Simulation summary

MgGa2/In2AsP (110) interface | DFT (r2SCAN) | interface energy E_int 0.37 J m-2
AuPb2/ZnO (0001) interface | DFT (r2SCAN) | interface energy E_int 0.95 J m-2
ZrCr2 on F-terminated diamond(111) | DFT (r2SCAN) | interface energy E_int -3.74 J m-2
ZrAg/Ge (001) interface | DFT (r2SCAN) | interface energy E_int -0.72 J m-2
NbPtSi/Ga2AsSb (110) interface | DFT (r2SCAN) | interface energy E_int 0.91 J m-2
VPd2 on InP(001) | DFT (r2SCAN) | interface energy E_int 0.03 J m-2
CuAl on GaAs(001) | DFT (r2SCAN) | interface energy E_int 0.94 J m-2
Re2P/3C-SiC (001) interface | DFT (r2SCAN) | interface energy E_int 2.25 J m-2